First-principles data

Q: What does harmonic transition-state theory on optB88-vdW//rev-vdW-DF2 give for the reaction CHNH2* → CHNH* + H* on Hf/N-terminated HfN(100) (remark: the same calculation in rev-vdW-DF2 missed its lab check on barriers; the program warned about an electronic state)?
A: The log10 of the reverse reaction rate per site in s⁻¹ at unit coverages and 300 °C is -1.5.

Q: What does harmonic transition-state theory on RPBE//rev-vdW-DF2 give for the reaction SiBr4* → SiBr3* + Br* on Si-terminated tetragonal WSi2(112)?
A: The log10 of the reverse reaction rate per site in s⁻¹ at unit coverages and 300 °C is -4.5 and the common logarithm of the reaction probability per molecule striking the surface from the gas at 300 °C is -9.5.

Task: estimate the harmonic transition-state theory on r2SCAN+rVV10//rev-vdW-DF2 result for the loss of one H atom from adsorbed CH2CNCH2 to the Ni/Si-terminated NiSi(111) surface, leaving CH2NCCH* and H* (remark: the same calculation in rev-vdW-DF2 missed its lab check on barriers).
Answer: log10 of the reverse reaction rate per site in s⁻¹ at unit coverages and 300 °C 3.5

Q: What does harmonic transition-state theory on RPBE//rev-vdW-DF2 give for the reaction cyclo[CH(SiI3)CHCHCHCH]* → cyclo[CH(SiI2)CHCHCHCH]* + I* on Co/Si-terminated CoSi(100) (remark: a bond is so stretched that an adsorbate may be little more than its pieces; the barrier may be too low, as DFT didn't follow the whole path)?
A: The log10 of the reverse reaction rate per site in s⁻¹ at unit coverages and 300 °C is -3.2.